Simulation summary

TaVIr₆Al₄ (I4/mmm), [001] axis strained uniaxially by +2.4% / rMS-RPBEl / density of states within about 0.4 eV of the Fermi level 0.373 states/eV per atom / energy relative to the unstrained cell 6.138 meV/atom / uniaxial stress, positive in tension 6.013 GPa
TiPd₃Zn₂ (P4/mmm) / PBEsol / density of states within about 0.4 eV of the Fermi level 0.525 states/eV per atom / spin polarisation near the Fermi level 1.61 % / largest spin moment on one atom 0.278 μB
HfZr2NiRu2 (I4mm) / HSEsol / density of states within about 0.4 eV of the Fermi level 0.474 states/eV per atom
Al₅In₃ (Amm2) / PBEsol / density of states within about 0.4 eV of the Fermi level 0.437 states/eV per atom / highest zone-centre vibration of the computed cell 310.9 cm⁻¹
NbMo₂Al₉ (Fmmm) / HSE06 / density of states within about 0.4 eV of the Fermi level 0.331 states/eV per atom / highest zone-centre vibration of the computed cell 411.5 cm⁻¹
Ni₄Sn₅Ge₃ (P4̄3m), [001] axis strained uniaxially by +1.6% / LDA (remark: doubtful) / density of states within about 0.4 eV of the Fermi level 0.360 states/eV per atom
Ti₄S₃O₃ (C2) / PBEsol / density of states within about 0.4 eV of the Fermi level 0.636 states/eV per atom / spin polarisation near the Fermi level -1.16 % / shear modulus (Hill average) 52.31 GPa / Young's modulus (Hill average) 135.2 GPa / highest zone-centre vibration of the computed cell 534.2 cm⁻¹ / largest spin moment on one atom 0.197 μB
Pt₅S₃Se₅Te₂ (P3m1), biaxial ε∥ = -1%, (0001) plane / HSEsol / density of states within about 0.4 eV of the Fermi level 0.138 states/eV per atom
Ca2YSe3 (C2/m) / r²SCAN+SOC / density of states within about 0.4 eV of the Fermi level 0.248 states/eV per atom
TaNb₂Si₃C₆ (P3m1) / vdW-DF2 / density of states within about 0.4 eV of the Fermi level 0.330 states/eV per atom
CoAuSn₄ (P4/mmm) / LDA / density of states within about 0.4 eV of the Fermi level 0.522 states/eV per atom
Cu4Ni2Sn3Sb3 (R32), +3% biaxial strain in the (11-20) plane, other dimensions held / MGGAC / density of states within about 0.4 eV of the Fermi level 0.408 states/eV per atom
Ag2CdSe4 (I41/a), at 2 GPa / r²SCAN (remark: doubtful: the cell's symmetry or starting geometry may have kept it from a lower structure) / density of states within about 0.4 eV of the Fermi level 0.320 states/eV per atom
Co₆Zn₃Si₂Ge (Cmmm), biaxial ε∥ = +2%, (001) plane / LDA / density of states within about 0.4 eV of the Fermi level 0.572 states/eV per atom
CuAuF₄ (C2/m) / PBEsol+SOC / density of states within about 0.4 eV of the Fermi level 0.511 states/eV per atom / largest spin moment on one atom 0.001 μB
WAl₅ (R3̄c) / HISS / density of states within about 0.4 eV of the Fermi level 0.220 states/eV per atom
ZrNb₅N₆ (R32) / HSE06 / density of states within about 0.4 eV of the Fermi level 0.278 states/eV per atom
Pd₅Hg (C2/m) / r²SCAN / density of states within about 0.4 eV of the Fermi level 1.212 states/eV per atom / highest zone-centre vibration of the computed cell 202.2 cm⁻¹
HfZrSi (Ima2) / r²SCAN / density of states within about 0.4 eV of the Fermi level 0.429 states/eV per atom / highest zone-centre vibration of the computed cell 342.3 cm⁻¹ / energy of mixing from Hf2Si and Zr2Si in the I4/mcm structure 4.215 meV/atom
Ti₆Ni₄InGa (I4/mmm) / SCAN / density of states within about 0.4 eV of the Fermi level 0.976 states/eV per atom
Al₅InAs₆ (P3̄1m), uniaxial strain ∥ [11̄00]: -3%, transverse dimensions constant / PBEsol / density of states within about 0.4 eV of the Fermi level 0.292 states/eV per atom / energy relative to the unstrained cell 6.476 meV/atom / uniaxial stress, positive in tension -3.779 GPa
YTiGe (P4/nmm) / r²SCAN / density of states within about 0.4 eV of the Fermi level 0.922 states/eV per atom
VNi2Ga3 (P4/mmm) / SG4 / density of states within about 0.4 eV of the Fermi level 0.523 states/eV per atom
Gd3TiO (P-4m2), on the lattice of Gd3ZrO / PBEsol (remark: doubtful) / density of states within about 0.4 eV of the Fermi level 1.199 states/eV per atom / highest zone-centre vibration of the computed cell 373.1 cm⁻¹ / largest spin moment on one atom 6.942 μB